formula  system  method  remark  shortest Hf–O bond length [Å]  length of the longest hafnium–oxygen bond [Å]  length of the Hf–F bond [Å]
fluorinated (-111) surface of monoclinic HfO$_{2}$ with 18.3 F atoms per nm²  surface Hf atom (bonded to 7 O and F; 5.5 Å below the adsorbate-free surface's top heavy atom) beside intact adsorbed HfI4, adsorbed at an areal density of 0.76/nm²  r²SCAN+rVV10  the surface is metastable, as it has a lower form; at best metastable, as a reacted form is lower; a bond of the surface opens  2.05  2.23  2.55